Computed values

- an N vacancy near the interface of Si3N4 on the polar faces of GaN, 3.9 Å into the GaN from interface 1, the Ga face, (0001), of GaN against Si3N4, total charge +2, reaction: H in the N vacancy → the vacancy + H on a nearby anion: HISS + transition-state theory with a kT/h prefactor (remark: one path at one site in one model; a higher saddle may be missing; not checked against measurements) order of magnitude, log10(k/s⁻¹), of the forward rate with zero-point vibrational energy correction at 125 °C -19.3, order of magnitude, log10(k/s⁻¹), of the forward rate with zero-point vibrational energy correction at 400 °C -5.9
- reduced-density amorphous InGaZnO4 (ρ = 5.24 g cm⁻³), O atom (neighbours Ga at 1.85 Å (which has 4 O), Zn at 1.95 Å (4 O), In at 2.01 Å (5 O)), pristine, quenched model 6: LAK ΔSCF on r2SCAN geometries (remark: not checked against measurements; a learned potential made the glass) XPS chemical shift ΔEb of the O 1s level relative to its mean in the defect-free film -0.51 eV
- gaseous Cu(nacnac)(NH3), name: ammine(N,N'-dimethyl-2,4-pentanediiminato)copper: ωB97M-V without VV10//ωB97X-D3(BJ) (remark: not checked against measurements) α_iso (static, electronic) 22.0 Å³
- dissociation of SiBr2Cl2* into SiBrCl2* and Br* on the Si-terminated TiSi(210) surface (lattice parameters b < c < a): rev-vdW-DF2 (remark: the saddle is mainly another motion than the bond's breaking) length of the breaking Si-Br bond in the transition state 2.29 angstrom, magnitude of the imaginary vibrational wavenumber at the saddle point, slab kept rigid 29 cm⁻¹, q_Bader(ads) at the TS -0.14 e, ZPE correction to Ea,fwd -0.01 eV
- neutral Mg atom interacting with a neutral W atom in vacuum, collision treated classically, repulsive wall only, lowest state found, as a function of relative translational energy: scalar-relativistic PBE0 (remark: not checked against measurements) transport cross section at 100 eV 3.85 Å², transport cross section at 300 eV 2.26 Å², transport cross section at 1000 eV 1.15 Å², transport cross section at 3000 eV 0.579 Å²
- gaseous Fe(OH)2, name: dihydroxoiron: B2GP-PLYP-D3(BJ)//ωB97X-D3(BJ) (remark: not checked against measurements) VIE 9.48 eV, AIE 9.16 eV
- elementary step COOH* → CO2* + H* on the Si-terminated (011) surface of PtSi (axes b < a < c): optB88-vdW//rev-vdW-DF2 (remark: the same calculation in rev-vdW-DF2 missed its lab check) activation energy (Ea) relative to the adsorbed reactant state 0.75 eV
- Σ11 (113)[1-10] symmetric tilt grain boundary in rock-salt TiC: DFT (r2SCAN) r_max of interstitial sites (site centre to nearest nucleus) 1.92 angstrom
- amorphous Ga-Zn-O with Ga:Zn = 1:1, O atom (neighbours Ga at 1.83 Å (which has 3 O), Zn at 1.94 Å (4 O), Ga at 1.99 Å (5 O); 5.79 Å from the defect) at an O vacancy holding one H (charge 0; as H on metal; the missing O was bonded to 2 Ga and 1 Zn; nearest metals Zn at 1.9 Å, Ga at 1.9 Å, Ga at 2.3 Å, Zn at 3.3 Å and Ga at 3.3 Å): DFT (r2SCAN) (remark: a learned potential made the glass; this form is never the stable one in HSE06) s-projected atomic spin population (PAW sphere) 0.004 electrons, p-projected spin density integrated over the atomic PAW sphere 0.088 electrons
- F atom loss from gaseous CF3SH to form CF2SH, parent molecule: trifluoromethanethiol: CCSD(T)//ωB97X-D3(BJ) (remark: not checked against measurements) bond dissociation energy at 0 K 5.18 eV
- YCp3 adsorbed on hydroxylated α-Al2O3(0001), with 15.3 bridging OH per nm², 0.73 intact molecules per nm²: r2SCAN+rVV10 deformation energy of the substrate 0.05 eV, E(adsorbate in adsorbed geometry) − E(relaxed free adsorbate) 0.05 eV, adsorbate-slab interaction energy, excluding deformation energies -1.03 eV, nonlocal dispersion component of E_ads -0.61 eV
- gas-phase dissociative electron attachment e⁻ + In(C5Me5)Me → InMe + C5Me5⁻: B2GP-PLYP-D3(BJ)//ωB97X-D3(BJ) (remark: not checked against measurements) reaction threshold energy from thermochemistry at 0 K -0.20 eV
- TiB2 in P6/mmm, No. 191, Ni impurity, element-rich limits at μi = μi(pure element) or where a vacancy formation energy reaches zero, other compounds neglected: RPBE on r2SCAN geometries (remark: not checked against measurements; may not be converged with the cell's size; this route is in doubt) activation energy for interstitial diffusion at equilibrium under Ti-rich conditions, referenced to the most stable site 5.86 eV, activation energy for interstitial diffusion at equilibrium under B-rich conditions, referenced to the most stable site 6.01 eV
- H on O's site in a stack of amorphous HfO2 and amorphous SiO2 between TiN(001) electrodes with 1.7 more O per nm², 2.1 Å from the electrode's outer plane at interface 1 (with the amorphous HfO2), at a site bonded to 2 Hf + 1 Ti, 8.6×10¹³ per cm²: DFT-PBEsol (remark: one site in one model; only its sign was checked against measurements) electron barrier shift (positive for an increase in effective work function) -0.12 eV
- single layer of SnS-type SnTe, under +4% biaxial strain, relaxed from a polar initial structure: r2SCAN+rVV10 (remark: not checked against measurements) distance from 5-fold coordinated tin to the nearest tellurium atom 2.89 angstrom, d_max(Sn–Te) for 5-coordinated Sn 3.65 angstrom
- fcc Ir in Fm-3m, Sn migration by the vacancy mechanism, path: the lowest for long-range travel, on Ir's site, paired with a vacancy of Ir: DFT-PBEsol migration barrier 3.04 eV
- Zn interstitial in a-Si3N4, q = 0, cell-to-cell mean: DD-PBE0 on r2SCAN geometries (remark: not checked against measurements; a learned potential made the glass; the guest binds to a flaw of the glass in some cells; a lower path may be missing) energy barrier to migrate 10 Å from the most stable site 3.55 eV
- the aqueous half-reaction [AuCl(H2O)3]²⁺ + 2 e⁻ ⇌ [AuCl(H2O)] + 2 H2O: ωB97M-V/C-PCM//B3LYP-D4 with no outer waters and a literature proton hydration energy (remark: the same calculation in ωB97M-V/SMD missed its lab check) standard redox potential (vs. SHE) 2.56 V
- HF-mediated Ge–Si bond scission in the SiGe model cluster Ge(OH)2F-SiH3 in water, explicit solvation by 3 further H2O, 1 mol dm⁻³ etchant, by an associative mechanism: LC-ωPBE-D3(BJ)/SMD//B3LYP-D4 (remark: this method missed its lab check; the change with temperature is unreliable; ωB97M-V's barriers for Ge and SiGe are far above those from measured etch rates) per-bond log10 TST rate (rate in s⁻¹) for 1 M etchant at T = 80 °C -17.6
- (001) facet of monoclinic HfO2 hydroxylated to 7.6 bridging OH sites per nm², band of the O-H stretch of hydrogen-bonded OH bonded to two Hf (the lower in wavenumber of 2 such; one mode per cell) at the reacting site after the step O-H* + HfCl4 → O-HfCl3* + HCl, cell area 1.1 nm²: DFT-PBEsol (remark: not checked against measurements; the product may have lower forms) surface-normal component of the infrared intensity per cell 2.3 km/mol
- uncovered (111) face of CoSi2 with a terminal silicon–cobalt–silicon trilayer, surface Si atom (bonded to 3 Co and 2 Si, and to N of the adsorbate; 0.1 Å above the adsorbate-free surface's top heavy atom; one of 3 alike) beside intact adsorbed Hf(NEtMe)4, 0.91 nm⁻² coverage: RPBE ΔSCF on r2SCAN+rVV10 geometries (remark: its lab check passed, but had no case like this) Si 2p3/2 core-electron binding energy (CEBE) from EF on a scale anchored to one measured line 99.48 eV, EB(Si 2p3/2) − EB(substrate Si 2p3/2) -0.02 eV
- the gas-phase dissociative ionization e⁻ + Ag(MeCp) → Ag⁺ + MeCp + 2 e⁻: B2GP-PLYP-D3(BJ)//ωB97X-D3(BJ) (remark: not checked against measurements) reaction threshold energy from thermochemistry at 0 K 9.08 eV
- an isolated pair of neutral Na and Ni atoms, lowest electronic state found, relative to the separate atoms: scalar-relativistic MP2 (remark: not checked against measurements) interaction energy ΔE_int at 0.15 Å 10420.8 eV, interaction energy ΔE_int at 0.2 Å 5934.1 eV, interaction energy ΔE_int at 0.25 Å 3756.7 eV, interaction energy ΔE_int at 0.3 Å 2513.7 eV, interaction energy ΔE_int at 0.35 Å 1686.1 eV, interaction energy ΔE_int at 0.4 Å 1161.0 eV
- c-Si, N_Si-Sb_Si complex, charge 0, atom: N with 3 Si at 1.83 to 1.84 Å, part of the defect: PBEsol ΔSCF on r2SCAN geometries (remark: such values missed their lab check; one k-point can split like atoms by about 0.3 eV) N 1s binding energy minus that of nitrogen substituting for silicon in charge state -1 0.33 eV
- aqueous half-reaction [Co(NH3)5(H2O)]³⁺ + e⁻ ⇌ [Co(NH3)5(H2O)]²⁺: LC-ωPBE-D3(BJ)/SMD//B3LYP-D4 with no outer waters and a literature proton hydration energy (remark: the same calculation in ωB97M-V/SMD missed its lab check; the method's mean absolute error on like measurements is 0.44 V) standard redox potential (vs. SHE) 0.63 V
- gas-phase reaction [GaCl2(SH)]2 → 2 GaCl2(SH): a collision-limit estimate on ωB97M-V//PBE0-D3(BJ) (remark: not checked against measurements) upper-bound log10 k(p→∞) at 200 °C, with k in s⁻¹ 6.9, upper-bound log10 k(p→∞) at 300 °C, with k in s⁻¹ 9.2, upper-bound log10 k(p→∞) at 400 °C, with k in s⁻¹ 10.9
- SiClN(CH3)2/TiSi2(021) adsorption system (C49 phase, Si outermost layer, axes ordered a < c < b): r2SCAN+rVV10//rev-vdW-DF2 (remark: the same calculation in rev-vdW-DF2 missed its lab check) E_f vs. CH4(g), NH3(g), SiH4(g), HCl(g) and H2(g) -0.33 eV
- bare Mo(110), bis(acetylacetonato)dioxomolybdenum adsorbed on a full inhibitor layer of acetic acid (bound by AcOH → C2H3O* + O* + ½ H2; 3.9 per nm²), less one molecule per cell,, 1.54 nm² cell, gas at 10 Pa: transition-state theory on r2SCAN+rVV10 (remark: not checked against measurements; with estimated vibrations) log10 of the equilibrium fractional coverage by the intact molecule at 250 °C, ignoring reactions 0.0
- interstitial O at the coincidence interface of Si-terminated NiSi2(111) with Ta-terminated WC-type TaN(0001), one solute atom per 0.88 nm², matched at 7:12 surface cells, rotated by 10.9°, TaN strained by -1% and -1%: RPBE (remark: not checked against measurements; an idealized interface, with no sites tried inside the TaN) energy of the solute at its most stable segregation site minus that at an interstitial site in bulk NiSi2 -1.88 eV
- methylated amorphous SiO2 (a model of SiOCH), with 2.8 Si-CH3 and 1.4 OH per nm², reaction O-H* + Ru(PhEt)(Et-chd) → O-Ru(PhEt)(Et-chd·H)* (Ru(PhEt)(Et-chd) = (1-ethyl-1,4-cyclohexadiene)(ethylbenzene)ruthenium) at a full inhibitor layer of butylphosphonic acid (bound by BuPO3H2 + OH* → PC4H10O3* + H2O; 0.7 per nm²), 1.45 nm² cell, gas at 10 Pa: transition-state theory on HSE06-D3(BJ)//r2SCAN+rVV10 (remark: not checked against measurements; one patch of a glass that a learned potential made; the slab may have a lower form; with estimated vibrations) Arrhenius activation energy Ea with the adsorbed state as initial state, T = 250 °C 2.02 eV, log10 of the first-order rate constant for reaction of the adsorbed species, in s⁻¹, at 250 °C -6.9, log10 kr (reverse reaction, kr in s⁻¹) at 250 °C 5.7, log10 of the forward turnover frequency in s⁻¹ at 250 °C, neglecting the reverse reaction -13.0
- electron-attachment-induced cleavage of vapor-phase SiOBr into neutral SiO and the atomic bromine anion: PBE0-D3(BJ)//ωB97X-D3(BJ) (remark: not checked against measurements) reaction threshold energy from thermochemistry at 0 K -1.80 eV
- amorphous Si3N4 with 4.3 NH2 and 4.3 NH per nm², reaction [C2H3O2]* + Hf(MeCp)2Me2 → Me* + [C2H3O2]Hf(MeCp)2Me (Hf(MeCp)2Me2 = dimethylbis(methylcyclopentadienyl)hafnium) at a full inhibitor layer of acetic acid (bound by AcOH + NH2* → C2H3O2* + NH3; 4.3 per nm²), less one molecule per cell,, 1.16 nm² cell: ωB97M-V//r2SCAN+rVV10 (remark: not checked against measurements; its edge-sharing tetrahedra may be unusually reactive; one patch of a glass that a learned potential made; the slab has a lower form) reaction energy from the separated reactants to the adsorbed products -1.68 eV, ΔEr for non-interacting reactants going to non-interacting products -0.74 eV